## Ba2Hg (I4/mmm)
WC results
density of states within about 0.2 eV of the Fermi energy: 0.993 states/eV per atom
mean magnitude of the group velocity on the Fermi surface: 4.258 10⁵ m/s

## Ru5Ge (P2/m), +1% uniaxial strain along [010]
r2SCAN+SOC results
density of states within about 0.2 eV of the Fermi energy: 1.036 states/eV per atom
energy difference ΔE with respect to the unstrained lattice: 1.024 meV/atom
uniaxial normal stress (compression negative): 2.412 GPa

## Mg2CdAu3Zn2 (Immm)
DFT-HSE06 results
density of states within about 0.2 eV of the Fermi energy: 0.247 states/eV per atom

## Pt$_3$Se$_4$Te$_2$ (P3m1)
HSE06+D3(BJ) results
density of states within about 0.2 eV of the Fermi energy: 0.234 states/eV per atom

## SrZnO$_2$ (P4/mmm)
WC results
density of states within about 0.2 eV of the Fermi energy: 0.087 states/eV per atom

## ZrNbAlC (P-3m1)
DFT-r2SCAN results
density of states within about 0.2 eV of the Fermi energy: 0.328 states/eV per atom

## L12 FePd$_3$, +1.5% biaxial strain in the (110) plane
DFT-HSE06 results
density of states within about 0.2 eV of the Fermi energy: 0.358 states/eV per atom
spin polarization near the Fermi level: -36.52 %
maximum atom-resolved spin moment: 3.857 μB
energy difference ΔE with respect to the unstrained lattice: 5.573 meV/atom
average in-plane normal stress (+ tensile, − compressive): 4.023 GPa
measured: unstrained FePd3 (ordered, Pm-3m): ordered moment = 3.1 μB (for Fe)

## LaScNi$_2$ (Amm2)
DFT-PBEsol results
density of states within about 0.2 eV of the Fermi energy: 0.728 states/eV per atom
mean magnitude of the group velocity on the Fermi surface: 3.415 10⁵ m/s
Hill-averaged shear modulus G$_H$: 27.23 GPa
Young's modulus (Voigt–Reuss–Hill average): 73.17 GPa
isotropically averaged Drude plasma energy: 3.757 eV
ρ × λ (directional average): 14.10 10⁻¹⁶ Ω m²

## Hf$_2$S (P6$_3$/mmc), +1.5% biaxial strain in the (0001) plane, other dimensions held
DFT-PBEsol results
density of states within about 0.2 eV of the Fermi energy: 0.424 states/eV per atom
energy difference ΔE with respect to the unstrained lattice: 7.614 meV/atom
average in-plane normal stress (+ tensile, − compressive): 4.274 GPa

## Ta$_4$Re (R-3m)
WC results
density of states within about 0.2 eV of the Fermi energy: 0.884 states/eV per atom

## HfAu$_2$Cu (P4/mmm), on the lattice of TaAu2Cu
mBEEF results
density of states within about 0.2 eV of the Fermi energy: 0.506 states/eV per atom

## Zn$_3$Si (Cmmm)
DFT (LDA) results
density of states within about 0.2 eV of the Fermi energy: 0.270 states/eV per atom
mean magnitude of the group velocity on the Fermi surface: 13.47 10⁵ m/s

## MoPtZn (P4mm)
r2SCAN+SOC results
density of states within about 0.2 eV of the Fermi energy: 0.560 states/eV per atom

## Cr2AlB (P63/mmc), -0.8% uniaxial strain along [11-20]
optB86b-vdW results
density of states within about 0.2 eV of the Fermi energy: 0.888 states/eV per atom

## CdCo$_2$O$_3$ (P3m1)
AM05+U results
remark: not the ground state
density of states within about 0.2 eV of the Fermi energy: 0.032 states/eV per atom
spin polarization near the Fermi level: 94.79 %
maximum atom-resolved spin moment: 2.708 μB

## Sc$_2$AuGa$_3$ (P3m1)
DFT-r2SCAN results
density of states within about 0.2 eV of the Fermi energy: 0.225 states/eV per atom
isotropically averaged Drude plasma energy: 2.269 eV
intraband plasma frequency ω$_p$ (E ∥ ab): 2.562 eV
c-axis Drude plasma frequency: 1.522 eV
ρ × λ (directional average): 42.34 10⁻¹⁶ Ω m²
bulk resistivity × MFP, basal plane: 33.83 10⁻¹⁶ Ω m²